- WF₆ on 1 ML H-capped Ge(110) (one H atop each top Ge), undissociated, 0.74 molecules/nm²: rev-vdW-DF2//r²SCAN+rVV10 (remark: not checked against measurements; the gap nearly closes, so it's sensitive to the cell and method) adsorption energy, defined as E(adsorbate/surface) − E(surface) − E(free adsorbate) -0.21 eV
- CO on Al/Rh-terminated RhAl(110) with 4.0 preadsorbed Cl atoms/nm², cell cross-section 1.01 nm^2: RPBE//rev-vdW-DF2 (remark: the same calculation in rev-vdW-DF2 missed its lab check on clean surfaces) energy of adsorption (negative = exothermic) -1.38 eV, E_ads − E_ads(clean surface), positive if weaker 0.15 eV